## silicon monophosphide (SiP), two-dimensional structure, parallel-stacked bilayer, P on top of Si
DFT (r2SCAN) results
EA: 4.53 eV

## HfSSe, sheet, two layers, turned 180°, Se over Hf
DFT (PBEsol) results
remark: doubtful
EA: 5.23 eV

## scandium sesquiselenide (Sc2Se3), two-dimensional structure, two stacked monolayers, same orientation, selenium above deeper-lying selenium
rev-vdW-DF2 results
EA: 5.13 eV

## GeSb2Se4, sheet
MS2 results
remark: doubtful
EA: 5.48 eV

## SrH2S2, two-dimensional structure, parallel-stacked bilayer, H on top of Sr
HSE12s results
EA: 1.15 eV

## SnAt2, two-dimensional structure, two monolayers stacked with a 180° twist, astatine above astatine
hybrid DFT (HSE06) results
EA: 3.73 eV

## NbS2H, sheet
r2SCAN+rVV10 results
EA: 4.27 eV

## ordered AgBr0.5I0.5, two-dimensional structure, 2L, θ = 180°, I atop Ag
r2SCAN+D3(BJ) results
remark: doubtful
EA: 4.64 eV

## CdBr2, sheet
PBEsol+D3 results
EA: 4.09 eV

## NiO2, sheet, two layers, parallel, O over a deeper O
HSE06+D3 results
EA: 6.80 eV

## Sb2SSe2, two-dimensional structure, two monolayers stacked with a 180° twist, selenium above selenium
HSE06+D3 results
EA: 4.77 eV

## gallium(II) selenide (GaSe), two-dimensional structure, bilayer, 180° twist, Se above subsurface Se
HSEsol results
EA: 3.79 eV

## Ga2Mg2S5, two-dimensional structure, parallel-stacked bilayer, S on top of Ga
MS0 results
EA: 3.75 eV

## PbAt2, two-dimensional structure, 2L, θ = 180°, At atop Pb
TASK results
EA: 2.95 eV

## MgCaSbI, two-dimensional structure, parallel-stacked bilayer, I on top of Ca
DFT (r2SCAN) results
EA: 3.56 eV

## GaTeSiAs, sheet, two layers, turned 180°, Te over As
HSE12 results
remark: doubtful
EA: 4.37 eV

## lutetium oxide bromide (LuOBr), two-dimensional structure, parallel-stacked bilayer, Br on top of O
HISS+SOC results
EA: 2.80 eV

## ZrSeHI, sheet, two layers, parallel, Se over H
rev-vdW-DF2 results
remark: doubtful
EA: 2.89 eV

## WSTe, two-dimensional structure, parallel-stacked bilayer, S on top of Te
HSE06@PBE results
remark: doubtful
EA: 2.72 eV

## LaFI2, two-dimensional structure, 2L, θ = 180°, I atop F
vdW-DF-cx results
EA: 3.88 eV

## SnHgSe2, sheet, two layers, parallel, Se over Se
rVV10 results
remark: doubtful
EA: 4.55 eV

## TlCaSCl, two-dimensional structure, parallel-stacked bilayer, Tl on top of Ca
DFT (LDA) results
remark: doubtful
EA: 6.13 eV